Computed values

| formula | case | theory | remark | bare-surface work function Φ_0 [eV] |
|---|---|---|---|---|
| adsorbate-free Cu(100) surface | ordered monolayer of the thiol C11H24OS (R-SH → RS* + ½ H2, R = 11-hydroxyundecyl), surface density 5.26 molecules per nm², 2 in each cell | optB88-vdW on rev-vdW-DF2 geometries | not checked against measurements; noisy by about 0.05 eV | 4.85 |